With r²SCAN, we obtain for YZn2Ga3 [P-1, No. 2] an orbital-resolved DOS at EF for Y 4d (eV⁻¹ per Y atom) of 0.46, an orbital-resolved DOS at EF for Zn 3d (eV⁻¹ per Zn atom) of 0.010, an orbital-resolved DOS at EF for Ga 4s (eV⁻¹ per Ga atom) of 0.032 and an orbital-resolved DOS at EF for Ga 4p (eV⁻¹ per Ga atom) of 0.27. With r²SCAN, we obtain for Y2CoAl4Ge2 [I4/mmm, No. 139] an interband part of Im ε(ω) at a photon energy of 3 eV of 17 and an interband part of Im ε(ω) at a photon energy of 5 eV of 12. With r²SCAN, we obtain for KVSe2 [R-3m] a fully spin-polarised energy range at the top of the valence band of 0.31 eV and an absolute difference between majority- and minority-spin CBM energies of 1.00 eV. Calculations on Bi3Te4 [C2/m, No. 12] with r²SCAN+rVV10 yield a V/N of 36.8 Å³/atom. With r²SCAN, we obtain for SrAuZn2Al [I4mm, No. 107] an absorption cross section per unit volume of a small sphere in water from 400 to 700 nm of 21 μm²/μm³ and an absorption cross section per unit volume of a small sphere in water from 700 to 1350 nm of 3.6 μm²/μm³. With r²SCAN+rVV10, we obtain for Pb2EuS3 [P-3m1, No. 164] a Eu–S nearest-neighbor distance of 2.92 Å and a Pb–S nearest-neighbor distance of 2.97 Å. With r²SCAN, we obtain for MgIn3Sn [P21/c] a V/N of 25.6 Å³/atom. With r²SCAN, we obtain for ZrMo [P4/nmm] an interband part of Im ε(ω) at a photon energy of 0.5 eV of 97, an interband part of Im ε(ω) at a photon energy of 0.75 eV of 61, an interband part of Im ε(ω) at a photon energy of 1 eV of 38, an interband part of Im ε(ω) at a photon energy of 1.25 eV of 37, an interband part of Im ε(ω) at a photon energy of 1.5 eV of 34 and an interband part of Im ε(ω) at a photon energy of 2 eV of 30. With r²SCAN+rVV10, we obtain for Rb3Bi5Cu2S10 [Pnnm, No. 58] an energy offset between the first and second valence bands of 0.00 eV. Calculations on RhZn2In [I4/mmm, No. 139] with r²SCAN yield a worst-axis resistivity scaling figure of merit ρ0 × λ of 23.1 ×10⁻¹⁶ Ω m². Calculations on MgSnTeO6 [P-31c, No. 163] with r²SCAN shifted to the HSE06 gap yield a photon energy hν at the 1 per micron onset of direct absorption of 4.33 eV, a calculated excess of the optical onset over the energy gap of 0.22 eV, a photon energy hν at the 10 per micron onset of direct absorption of 5.62 eV, a linear absorption coefficient (direct transitions, 589 nm) of 0.00 per μm and an ideal PCE at 0.5 μm absorber thickness (direct transitions only) of 0.0 %. With r²SCAN, we obtain for LiP7 [I4_1/acd, No. 142] a hull distance of 0.0 meV/atom, an atomisation energy per atom of 3.36 eV atom⁻¹ and a D_calc of 2.17 g/cm^3. With r²SCAN+rVV10 shifted to the HSE06 gap, we obtain for Sb2SeS2 [Pnma, No. 62] a calculated excess of the optical onset over the energy gap of 0.16 eV, a photon energy hν at the 10 per micron onset of direct absorption of 1.10 eV, a linear absorption coefficient (direct transitions, 589 nm) of 35 per μm and an ideal PCE at 0.5 μm absorber thickness (direct transitions only) of 21.7 %. With r²SCAN+rVV10, we obtain for C18H17NO3S [P-1, No. 2] an absolute value of eQV_zz/h at the sulfur nucleus of 40.1 MHz and a highest nuclear quadrupole resonance frequency of sulfur of 21.5 MHz. Calculations on CrB-type LaGa [Cmcm] with r²SCAN yield a bulk modulus (K) of 48.0 GPa. With r²SCAN, we obtain for FeCoRh6 [P4/mmm, No. 123] a lightness (L*) of 89, a CIE a* of 0.00, a yellowness (b*) of 1 and a CIE 1976 a,b chroma of 1.